First-principles data

| Crystal | Space group | Method | Distance to the next valence band [eV] |
|---|---|---|---|
| C12H12N4O4Zn | P-1 | r2SCAN+rVV10 | 0.00 |